Calculated properties

HgBr [I4/mmm], +1.6% uniaxial strain along [100], other dimensions held
functional: rev-vdW-DF2
remark: doubtful
hole mass (harmonic mean over directions): 0.686 m_e

β-Sn3N4
functional: MACE-MPA-0 (machine-learned potential)
shear modulus (Hill average): 36.59 GPa
Young's modulus (Hill average): 100.2 GPa
elastic constant C11: 178.2 GPa
elastic constant C12: 103.3 GPa
elastic constant C13: 93.08 GPa
elastic constant C33: 223.8 GPa
experiment: Sn3N4 (γ, spinel, Fd-3m): shear modulus 64 GPa (nanoindentation)

Ru3Si [#225], constrained to the Fe3Si lattice
functional: LDA (VWN)
density of states within about 0.2 eV of the Fermi level: 1.292 states/eV per atom
mean Fermi velocity: 2.637 10⁵ m/s

Cr2CoAl [#216]
functional: PW91
remark: doubtful
volume: 11.8 Å³/atom

GeSi2N4 [#74], under uniaxial strain of +1.2% in the [100] direction
functional: PBE0@PBE
calculated band gap: 3.80 eV

CdMgBr2I2 [Pmm2]
functional: PBE+D3(BJ)
formation energy: -1.18 eV/atom

HfZrCN [P-6m2], -1% biaxial strain in the (0001) plane
functional: PBE
density of states at the Fermi level: 0.254 states/eV per atom
energy relative to the unstrained cell: 4.665 meV/atom
mean in-plane stress, positive in tension: -5.811 GPa

VO2(R), under uniaxial strain of -1% in the [001] direction
functional: PBEsol
density of states within about 0.2 eV of the Fermi level: 0.505 states/eV per atom
spin polarisation near the Fermi level: 79.08 %
largest spin moment on one atom: 0.983 μB
energy relative to the unstrained cell: 1.122 meV/atom
uniaxial stress, positive in tension: -3.484 GPa

HfSiC2 [#186]
functional: PET-OMat-S+D3(BJ) (machine-learned potential)
elastic constant C44: 20.80 GPa
Poisson's ratio (Hill average): 0.372
longitudinal speed of sound in a polycrystal: 5.532 km/s
transverse speed of sound in a polycrystal: 2.494 km/s
elastic Debye temperature: 355.6 K

PbZnTe2 [I4/mcm], at 1 GPa
functional: AM05
remark: doubtful: so small a gap may close between the k-points
calculated band gap: 0.10 eV

Pb3HfTi2O9 [#8]
functional: PBE+rVV10L
calculated band gap: 2.12 eV

In2AlN3 [#36], external pressure of 5 GPa
functional: PBE
lattice constant a: 3.364 Å
lattice constant b: 17.73 Å
lattice constant c: 5.452 Å
density: 6.102 g/cm³
mean distance to the nearest neighbour: 2.018 Å
shortest distance from In to its first shell of neighbours: 2.121 Å

Al3AsSb2 [P-4m2]
functional: PBE
lattice constant a: 4.293 Å
lattice constant c: 18.17 Å
density: 3.961 g/cm³
mean distance to the nearest neighbour: 2.607 Å
shortest distance from As to its first shell of neighbours: 2.542 Å
longest distance from As to its first shell of neighbours: 2.543 Å

Au3PdSn4 [#10]
functional: PET-OMat-S (machine-learned potential)
volume: 23.0 Å³/atom

1T-TiSe2
functional: r²SCAN+rVV10
remark: without LO-TO splitting
highest zone-center phonon: 304 cm-1

PdCuSn2 [#164]
functional: SevenNet-0 (machine-learned potential)
formation energy: -0.29 eV/atom

Ru3IrO8 [C2/m], +1.5% biaxial strain in the (001) plane
functional: r2SCAN
volume: 10.6 Å³/atom

In4NPAs2 [#1], Cm-type order, 54% pairs of dissimilar atoms
functional: PET-OMat-S (machine-learned potential)
volume: 24.9 Å³/atom

Lu2Mn2O7 [#227]
functional: PBEsol
remark: doubtful
formation energy: -2.66 eV/atom

double perovskite Ba2CaTeO6, external pressure of 6 GPa
functional: PBE
static dielectric constant: 17.7

NiCuIn [#156]
functional: WC
calculated band gap: 0.00 eV

ZrSnSe4, free-standing 2D crystal, uniaxial strain of -1% parallel to the shortest primitive vector
functional: PBEsol
work function: 5.80 eV

Hf2MoMnAl2 [Amm2], +1% biaxial strain in the (010) plane
functional: PET-OMat-S (machine-learned potential)
volume: 16.9 Å³/atom

Ba2TiSnO6 [#123], +4.5% isotropic strain within the (001) plane
functional: HSE06
calculated band gap: 2.53 eV

Y2O2Se [I4/mmm]
functional: r2SCAN
volume: 17.6 Å³/atom

AgCuPdSb [#216]
functional: PBEsol
density of states within about 0.2 eV of the Fermi level: 0.282 states/eV per atom
mean Fermi velocity: 8.449 10⁵ m/s

Zr2WVO8 [#65]
functional: optB88-vdW
magnetic moment: 0.25 μB/atom

ZrSi5C3Ge3 [#6], external pressure of 8 GPa
functional: PBEsol
volume: 14.4 Å³/atom

Ti2Ta2Ru5Al [#38], under uniaxial strain of -1% in the [001] direction
functional: PBEsol
volume: 14.5 Å³/atom

Ag4VO4 [#82]
functional: PBEsol
formation energy: -0.96 eV/atom

HfSnO4 [#74]
functional: PBE
remark: doubtful: it includes the strain energy of another functional's geometry
formation energy: -2.25 eV/atom

YNi2B2C [I4/mmm]
functional: PBEsol
density of states within about 0.2 eV of the Fermi level: 0.462 states/eV per atom